[ωB97M-V/SMD//B3LYP-D4] the aqueous oxidation of the Si-H bond of SiH3-H by H2SO5, 3 further explicit waters, etchant at 1 mol/L, its parts already together, one-step oxidation (remark: this method missed its lab check; probably too high, as this functional overestimates saddles with a long O-O bond): electronic energy of the transition state relative to the separated reactants (Si-O forms, H-O forms, Si-H breaks, O-O breaks and 2 H transfers) = 119.1 kJ/mol
[ωB97M-V/C-PCM//B3LYP-D4] TaO(OH)2–OTaO(OH)2 + H2O (aqueous Ta–O cleavage assisted by NH3, Ta2O5 cluster model), extra explicit H2O: 3, etchant: 1 mol/L, reaction type: hydrolysis (remark: this method missed its lab check; rough, as its top isn't a saddle; the metal has fewer neighbors than in many solids, so may react far more easily than its film; the metal may hold too few waters; ωB97M-V's barriers on metals are below measured ones; forms with a further bridge, which can be much lower, were left out): ΔG‡ at 25 °C (maximum rise in G from the reactants or any prior minimum) = 84.1 kJ mol⁻¹, log10 of the per-bond transition state theory rate in s⁻¹ at 25 °C in 1 M etchant = -1.9
[rev-vdW-DF2//r2SCAN+rVV10] Zr(NEtMe)4 adsorbed on hydroxylated bixbyite In2O3(111), with 3.4 bridging OH per nm², coverage 0.56 per nm², intact (remark: not checked against measurements; at best metastable, as a reacted form is lower in r2SCAN+rVV10; a bond of the surface opens): adsorption energy (negative if bound) = -1.37 eV
[r2SCAN] diffusion of the interstitial O along the Σ3 (112)[1-10] symmetric tilt grain boundary in fluorite CoSi2 (remark: not checked against measurements): E_seg relative to the same defect in bulk CoSi2 (negative = bound) = -1.28 eV
[r2SCAN+rVV10] isolated Ti adatom at the A-type step (square microfacet) of Al(111) (remark: this method missed its lab check on metal adatoms; one such structure, met by chance): adsorption energy relative to the gas-phase atom after incorporation into or restructuring of the surface = -5.020 eV
[DD-PBE0 on HSE06 geometries] wurtzite OZn (P63mc), substitutional Pb impurity at the Zn site (PbZn), charge +1, spin 1/2, about C3v symmetry, nucleus: Zn with 4 O at 1.95 to 2.00 Å, 3.32 Å from the atom with the most spin, mean of 3 alike (remark: the isotropic part lacks core polarization): isotropic part of the zinc-67 hyperfine coupling = -2.07 MHz, ⁶⁷Zn anisotropic hyperfine constant b (A∥ = a + 2b) = 0.23 MHz
[r2SCAN + defect scattering theory] RuSi (Pm-3m), interstitial B next to a vacancy of Ru (remark: not checked against measurements): residual resistivity increase per at.% of defects, dilute limit = 11.3 μΩ cm per at.%
[r2SCAN-D4/SMD//B3LYP-D4] the aqueous cleavage of the Si-O bond of SiF3-OSiH3 (a cluster model of SiO2) by F⁻, 4 further explicit waters, etchant at 1 mol/L, associative path (remark: this method missed its lab check): free energy of intermediate 1 (adduct) at 25 °C with respect to the separated reactants = -34.1 kJ mol⁻¹, G_rel(TS2) at 25 °C (Si–O bond making, isolated reactants = 0) = -15.5 kJ mol⁻¹, relative free energy at 25 °C of the adduct formed as the second intermediate, with the sum of the isolated reactants set to zero = -34.1 kJ mol⁻¹, free energy of adduct intermediate IM3 with respect to the isolated reactants at 25 °C = -8.7 kJ mol⁻¹, free energy of the adduct INT4 relative to the isolated reactants at 25 °C = -16.7 kJ mol⁻¹, Gibbs free energy of the fifth transition state (Si–O bond cleavage) relative to the separated reactants at 25 °C = -10.3 kJ mol⁻¹
[PBEsol ΔSCF on r2SCAN+rVV10 geometries] hydroxylated monoclinic ZrO2(-111) surface (4.5 bridging OH/nm²), surface O atom (bonded to Zr, and to Zr of the adsorbate; 0.6 Å above the adsorbate-free surface's top heavy atom) beside the adsorbed product of the step O-H* + O-Zr(NMe2)3* → (O)2Zr(NMe2)2* + HNMe2 (earlier: Zr(NMe2)4 binds at O-H and loses NMe2 as HNMe2), surface coverage 0.75 nm⁻² (remark: its lab check passed, but had no case like this; the product may have lower forms): E_B(O 1s) (adsorbate-free surface E_vac = 0, calibrated to one experimental line) = 533.81 eV, O 1s relative binding energy (substrate line set to zero) = -1.02 eV
[HSE06] rhombohedral FOY, Pd interstitial (Pd_i), μ_i = μ_i(pure element) for every species (remark: a lower state may be missing; a hybrid suits this metal reservoir poorly; not checked against measurements): defect formation enthalpy with the Fermi energy at midgap = 4.34 eV, favoured charge state with the Fermi energy at the middle of the band gap = 0.00 e, defect formation energy at the valence band maximum (q = +4) = -3.42 eV, defect formation energy at the valence band maximum (q = +3) = -2.35 eV, defect formation energy at the valence band maximum (q = +2) = -1.09 eV, defect formation energy at the valence band maximum (q = +1) = 1.03 eV
[LAK on r2SCAN geometries] amorphous indium gallium zinc oxide with an atomic ratio of In:Ga:Zn = 1:1:2, O atom (bonded to 1 Ga and 3 Zn; 3.16 Å from the defect) at an O vacancy with one H 3.7 Å away (charge -1; as H on metal; the missing O was bonded to 2 Ga and 1 Zn; the metals nearest to the vacant site are Zn at 1.4 Å, In at 1.9 Å, Zn at 2.3 Å, Ga at 3.0 Å and Zn at 3.3 Å) (remark: such values missed their lab check; a learned potential made the glass; metals trap two of the electrons, and in HSE06 such forms are almost never as stable as charge +1): ¹⁷O quadrupolar coupling constant C_Q = -3.49 MHz
[HISS] As vacancy near the interface of pseudomorphic In0.5Al0.5As on In0.5Ga0.5As(001), 0.7 Å into the In0.5Ga0.5As from interface 1, at a site bonded to 1 Al + 1 Ga + 2 In (remark: one site in one model; a metastable level in HSE06; the same calculation in HSE06 missed its lab check): energy of the +3/+2 transition level relative to the valence-band edge of In0.5Ga0.5As = 0.15 eV